{"formula": "hafnium zirconium selenide Hf2ZrSe6", "sg": "P-31m, No. 162", "case": "at a pressure of 1.5 GPa", "xc": "HSE06", "calculated lowest direct bandgap [eV]": 1.828}
{"formula": "BiK6SbO8", "sg": "P2, No. 3", "xc": "PBE", "formation energy from the elements [eV/atom]": -1.50}